Simulation summary

When Ni<sub>2</sub>TiSn [Fm-3m, cubic] is calculated with LDA, the a-axis lattice constant is 5.977 Å. Experiment gives it a = 6.089 Å (AlCu2Mn type, powder).